Compound  Symmetry  System  Functional  Remark  Result
S substituting for Ni at the (110) twin boundary in MnP-type NiSi  -  one solute atom per 0.68 nm²  RPBE  not checked against measurements; the fracture surfaces are metastable  Rice-Wang change in cleavage work per impurity atom (negative when embrittling), impurity at its minimum-energy site on either cleaved surface -3.90 eV
vacancy-compensated Ga-doped Pca2₁ Hf$_{0.5}$Zr$_{0.5}$O$_{2}$, Ga on 6.25% of cation sites and vacancies on 1.56% of O sites  -  coherent with the (001) plane of the polar phase at +1% biaxial strain, in its own most stable orientation, one SQS supercell (Hf$_{15}$Zr$_{15}$Ga$_{2}$O$_{63}$)  r2SCAN+rVV10  not checked against measurements  total energy relative to the ferroelectric orthorhombic (Pca2_1) film -4.9 meV per formula unit
bare W(110)  -  bis(tert-butylimido)bis(dimethylamido)molybdenum adsorbed on a full inhibitor layer of aniline (bound by aniline → C6H6N* + ½ H2; 2.0 per nm²), less one molecule per cell,, 1.48 nm² cell, gas at 10 Pa  transition-state theory on r2SCAN+rVV10  not checked against measurements; with estimated vibrations  log10 of the equilibrium site occupancy (fraction of sites) by the intact molecule at 250 °C, neglecting reactions 0.0
aminated monoclinic HfO2(001), with 3.8 bridging NH2 and 3.8 bridging OH per nm²  -  etch step *Hf + *OH + HF(g) + NH3(g) → *Hf-F + H2O(g) + NH3(g) (HF turning OH into H2O, with NH3 as the proton's relay), 1.06 nm² cell  r2SCAN+rVV10  the surface is metastable, as it has a lower form  Hf-F separation at the saddle point (bond formed in the reaction) 2.06 angstrom; N-H separation at the saddle point (bond formed in the reaction) 1.03 angstrom; O-H separation at the saddle point (bond formed in the reaction) 1.24 angstrom; r(F-H) at the TS, bond broken 1.72 angstrom; r(N-H) at the TS, bond broken 1.28 angstrom; O-Hf distance at the transition state, a bond that the reaction breaks, shorter of two 2.24 angstrom
amorphous In-Ga-Zn-O (In:Ga:Zn = 1:3:6)  -  O atom (bonded to 1 Ga and 2 Zn at 1.81 to 2.01 Å), quenched sample no. 4, free of defects  LAK on r2SCAN geometries  such values missed their lab check; a learned potential made the glass; the sign means little, as η is near 1  ¹⁷O quadrupolar coupling constant C_Q -4.62 MHz
substitutional P on Al sites at the Σ5 (310)[001] STGB in L1₂ Al$_{3}$Sc  -  number of solute atoms per unit GB area = 0.95 nm⁻²  DFT (r2SCAN)  not checked against measurements  ΔE$_{seg}$, most stable site, referenced to the like site in bulk Al$_{3}$Sc (negative for binding) -1.08 eV
Cu_i in amorphous GeSe$_{2}$  -  q = +1, E$_{F}$ = E$_{g}$/2 above the VBM, average of the lowest-energy sites of all cells  DD-PBE0 on r2SCAN geometries  not checked against measurements; a learned potential made the glass; the guest binds to a flaw of the glass in some cells; the glass settled further in some cells  solution energy relative to an isolated Cu atom -3.24 eV
defect complex of an oxygen vacancy and an added nitrogen atom near the a-Al$_{2}$O$_{3}$/a-InGaZnO$_{4}$ heterointerface  -  z = 2.0 Å into amorphous Al$_{2}$O$_{3}$, with z = 0 at interface 1  hybrid DFT (HSE06)  one site in one model  net spin moment, q = 0 1 Bohr magnetons; distance from the N atom to its nearest bonded neighbor, Al, in the 0 charge state 1.879 angstrom; IAO atomic charge of N for the defect in charge state 0 -0.76 e; largest Hirshfeld atomic magnetic moment, on N, in charge state 0 0.73 Bohr magnetons
monoclinic (P21/c) Hf0.5Zr0.5O2 with Ge on 18.8% of the cation sites  -  stress-free, one quasi-random Hf13Zr13Ge6O64 cell  HSE06 on r2SCAN+rVV10 geometries  not checked against measurements; the polar phase is strongly distorted; the monoclinic phase is strongly distorted  highest occupied level relative to that of the polar Pca2_1 phase, aligned at the anions 0.04 eV; conduction-band-minimum shift from the polar Pca21 phase's value, anion-aligned 0.03 eV
Si$_{0.5}$Ge$_{0.5}$(100)-2×1 capped with one H per dimer atom  -  etch step (*Ge)(*Si)SiF2 + HF(g) + H2O(g) → (*Si)SiF3 + *GeH + H2O(g) (HF breaking the Si-Ge back bond, with H2O as the proton's relay; once the site has reacted with 1 HF), site with one Si initially bonded to two F (1.60, 1.60 Å), one Si (2.35 Å) and one Ge (2.38 Å), cell area 1.22 nm²  r2SCAN+rVV10  one random arrangement of the alloy  Si-F separation at the saddle point (bond formed in the reaction) 1.63 angstrom; O-H separation at the saddle point (bond formed in the reaction) 0.98 angstrom; Ge-H separation at the saddle point (bond formed in the reaction) 1.99 angstrom; r(F-H) at the TS, bond broken 2.80 angstrom; r(O-H) at the TS, bond broken 1.09 angstrom; r(Si-Ge) at the TS, bond broken 2.89 angstrom
CoSi2  Fm-3m  fluorite-type structure, under a constant hydrostatic pressure of 4 GPa, in shear on (001) along [110], other stresses relaxed, stress and strain counted from the hydrostatic state  DFT (r2SCAN)  the structure may change to another form before the highest stress; past the first instability in r2SCAN  volume strain ε$_{V}$ under 28% applied shear strain 2.2 %; volume strain ε$_{V}$ under 31.5% applied shear strain 2.9 %; volume strain ε$_{V}$ under 35% applied shear strain 3.8 %; volume strain ε$_{V}$ under 38.5% applied shear strain 4.8 %; volume strain ε$_{V}$ under 42% applied shear strain 5.7 %
gas-phase reaction BCl2I → BCl2 + I  -  -  a collision-limit estimate on r2SCAN-D4//PBE0-D3(BJ)  not checked against measurements  maximum possible log10 k∞ at 200 °C, k∞ in s⁻¹ -18.1; maximum possible log10 k∞ at 300 °C, k∞ in s⁻¹ -12.1; maximum possible log10 k∞ at 400 °C, k∞ in s⁻¹ -7.9
low-density amorphous InGaZnO$_{4}$ (4.75 g/cm³)  -  O atom (bonded to 2 In and 1 Ga; 3.16 Å from the defect) at an O vacancy (charge +2; the missing O was bonded to 2 In and 1 Zn; nearest metals In at 2.5 Å, Zn at 2.6 Å, In at 2.7 Å, Ga at 3.3 Å and Ga at 3.6 Å)  DFT (r2SCAN)  not checked against measurements; a learned potential made the glass; the structure isn't a minimum in HSE06; includes a lasting rearrangement of the glass; without the cell's charged background, about 0.2 eV higher per unit of positive charge; with the core hole its sign may differ  O 1s BE shift (initial state only) vs. mean O BE of the defect-free film 0.01 eV; ΔE$_{B}$(O 1s, initial state) with respect to the same site in the defect-free cell 0.19 eV
bare Ru(0001)  -  band of the skeletal bend at N bonded to two C, Hf and Ru (the lower in wavenumber of 2 such; one mode per cell) at the reacting site after the step Hf(NMe2)4 → Hf(NMe2)3* + NMe2*, 1.0 nm² cell  rev-vdW-DF2  such values missed their lab check in r2SCAN+rVV10; the product may have lower forms  harmonic wavenumber 410 1/cm
bcc quicksilver  -  r2SCAN lattice parameters and atomic positions  HSE06 + Boltzmann transport with a constant mean free path  the same calculation in r2SCAN missed its lab check; the lattice has imaginary phonons at 295 K in one or more functionals  1/(e·abs(mean R$_{H}$)) at 295 K 1.02 ×10²² cm⁻³; Hall mobility at 295 K normalized to a 1 nm mean free path 3.05 cm² V⁻¹ s⁻¹
TiN(111), with a full layer of O in the places of the next N, and H on one O in three  -  reaction O-H* + MoOCl4 → O-MoOCl3* + HCl, 0.93 nm² cell, gas at 10 Pa  transition-state theory on r2SCAN+rVV10  this method missed its lab check on sticking probabilities; a lower path may exist; includes a rearrangement of the surface; with estimated vibrations  Arrhenius activation energy of the reaction from the adsorbed state at 250 °C 0.53 eV; log10 of the frequency factor for reaction of the adsorbed molecule in s⁻¹ at 250 °C 13.9; log10 k$_{fwd}$ (k$_{fwd}$ in s⁻¹, adsorbed reactant) at 250 °C 8.7
added hydrogen atom in amorphous Mo$_{2}$C  -  one supercell, highest-energy transition state of the easiest percolating path, with Mo atoms at 1.75, 1.80 and 1.81 Å, ZPE not included  DFT (r2SCAN)  not checked against measurements; for H in metallic glasses such barriers are mostly above the measured ones; a learned potential made the glass  overall activation barrier per atom for permeation from H$_{2}$ in the gas phase 0.71 eV; diffusion activation energy 0.85 eV
gas-phase dissociative electron attachment e⁻ + SiH(NMe2)3 → Si(NMe2)3 + H⁻  -  -  r2SCAN-D4//ωB97X-D3(BJ)  not checked against measurements  reaction threshold energy from thermochemistry at 0 K 3.08 eV
gaseous (CF3)2CHOH  -  name: hexafluoroisopropanol  ωB97X-D3(BJ)  -  internuclear distance of the C–O bond 1.395 angstrom; internuclear distance of the O–H bond 0.965 angstrom; internuclear distance of the C–H bond 1.092 angstrom; bond length d_C–C 1.538 angstrom; internuclear distance of the C–F bond 1.338 angstrom
alpha-quartz SiO2  P3221  interstitial Fe, net spin 4 μB at charge +2 and 3 μB at charge +1  DFT (r2SCAN)  -  ΔQ (+2/+1) 6.95 amu^½ Å; maximum atomic displacement between charge states +2 and +1 0.75 angstrom
amorphous In-Ga-Zn oxide (In:Ga:Zn = 5:1:6)  -  Zn atom (bonded to 4 O; 3.40 Å from the defect) at an O vacancy (charge 0; the missing O was bonded to 2 In and 1 Ga; nearest metals Ga at 1.5 Å, In at 1.8 Å, Zn at 3.2 Å, In at 3.3 Å and Zn at 3.4 Å)  HSE06 on r2SCAN geometries  such values missed their lab check; a learned potential made the glass; includes a lasting rearrangement of the glass  C_Q (e²qQ/h) of ⁶⁷Zn -19.0 MHz
bare Cu(111)  -  reaction Ru(tmm)(CO)3 → Ru(tmm)(CO)2* + CO* (Ru(tmm)(CO)3 = tricarbonyl(trimethylenemethane)ruthenium) at a full inhibitor layer of pyridine (bound by pyridine → C5H4N* + ½ H2; 4.7 per nm²), 1.48 nm² cell  r2SCAN+rVV10  not checked against measurements; a surface atom is drawn up, over an unknown barrier  adsorbed-product state energy with respect to the isolated reactants 1.76 eV
tantalum(III) nitride  P$\bar{6}$m2  free-standing 1.17 nm thick (11-20) film, 8-atomic-layer film with current flowing along [1$\bar{1}$00] at 300 K  RPBE on rescaled r2SCAN geometries  not checked against measurements; functionals differ widely on its moments  ballistic conductance per unit width for a Fermi level shift of -0.2 eV 3.89 G₀/nm; ballistic conductance per unit width for a Fermi level shift of -0.1 eV 3.03 G₀/nm; ballistic conductance per unit width for a Fermi level shift of +0.1 eV 2.01 G₀/nm; ballistic conductance per unit width for a Fermi level shift of +0.2 eV 2.75 G₀/nm
atomic O on the (10$\bar{1}$0) surface of GaN whose topmost Ga and N atoms each carry one OH and one H, respectively  -  areal density of adsorbates: 1.01 nm⁻²  r2SCAN+rVV10  a bond of the surface opens  q$_{ads}$ (Bader, net) -0.80 e; ΔE$_{vac}$ on adsorption 0.19 eV; magnitude of the net Hirshfeld spin moment on the adsorbate 0.00 Bohr magnetons
wz-GaN with a cation-site Gd concentration of 25%  -  stress-free, Ga$_{36}$Gd$_{12}$N$_{48}$ SQS supercell, one configuration  DFT-LDA  the same calculation in r2SCAN+rVV10 missed its lab check  high-frequency dielectric constant perpendicular to the c axis 6.52; ε$_{zz}$^∞ (z ∥ c) 6.57
W(CO)6 adsorbed on a free monolayer of MoS2  -  coverage 0.72 per nm², intact  r2SCAN+rVV10  -  surface deformation energy 0.00 eV; adsorbate contribution to the deformation energy 0.01 eV; adsorbate-slab interaction energy, excluding deformation energies -0.38 eV; non-local van der Waals contribution to the adsorption energy -0.32 eV
first-order saddle point on the gas-phase ligand-exchange pathway from SiF$_{4}$ + SiH$_{2}$Cl$_{2}$ to SiClF$_{3}$ + SiH$_{2}$ClF  -  on the singlet surface  ωB97X-D3(BJ)  -  magnitude of the imaginary wavenumber 184 1/cm; Hirshfeld charge of the first reactant fragment -0.15 e
h-boron nitride  -  $\mathrm{H_{i}}$ center, at the measured lattice, charge +1, atom: N with 1 H at 1.04 Å and 3 B at 1.53 Å, 1.0 Å from the defect  PBEsol ΔSCF on r2SCAN geometries  such values missed their lab check  N 1s core-level binding energy shift from the defect-free crystal 3.30 eV
Ag on Ta's site in amorphous TaB2  -  mean over sites  DFT (r2SCAN)  not checked against measurements; a learned potential made the glass; some hops end in hardly any well; some hops differ from the host atom's; sites were chosen for an easy hop of the host's atom  ΔQ relative to Ta self-diffusion (ΔE$_{m}$ − E$_{b}$, vacancy mechanism, E$_{b}$ > 0 for attraction) -1.99 eV
Pt-Al compound Pt$_{2}$Al$_{3}$  P$\bar{3}$m1  off-center C on Pt's site  PBEsol + defect scattering theory  not checked against measurements  isotropic average of the dilute-limit defect resistivity per at.% 51.4 μΩ cm per at.%
Ir(111) with a quarter monolayer of O adsorbed at fcc hollows in a (2×2) pattern  -  C atom (bonded to 3 H and N; one of 8 alike) of intact adsorbed Ti(NMe2)4, adsorbed at an areal density of 0.98/nm²  r2SCAN ΔSCF on r2SCAN+rVV10 geometries  not checked against measurements; partly dissociated, with a bond stretched by over 18%  C 1s binding energy shift with respect to C bound to 3 H and one N in gas-phase TDMAT (work function of the adsorbate-free surface added) -0.55 eV; initial-state part of the C 1s shift (relative to C bonded to 3 H and N in gaseous Ti(NMe2)4, after adding the adsorbate-free surface's work function) 1.37 eV; final-state (screening) part of the C 1s shift (relative to C bonded to 3 H and N in gaseous Ti(NMe2)4, after adding the adsorbate-free surface's work function) -1.92 eV
the reaction MoH2Cp2* → MoH2(Cp)* + (Cp)* on Mo(110) precovered with 1.1 (Cp) per nm²  -  1.75 nm² cell  harmonic transition-state theory on optB88-vdW//rev-vdW-DF2  the same calculation in rev-vdW-DF2 missed its lab check on clean surfaces' barriers; the barrier may be far too high, as the path may not begin at the reactant's lowest pose; may be too fast, as any rise to the separated fragments isn't counted  log10 of the reactive sticking coefficient at 300 °C, neglecting site blocking by the layer 0.0